First-principles data

monoclinic indium gallium zinc oxide InGaZnO$_{4}$ (No. 10), point defect Sn$_{In}$, Ga and Zn ordered in rows, charge +1, on the In site with 6 O at 2.17 to 2.23 Å, atom: In with 6 O at 2.15 to 2.21 Å, 3.3 Å from the defect / PBEsol ΔSCF on r2SCAN geometries (remark: such values missed their lab check, which had only other elements) / In 3d binding energy shift with respect to the corresponding site in the pristine bulk 0.41 eV / In 3d core-level binding energy shift relative to the average over In sites in the perfect crystal 0.39 eV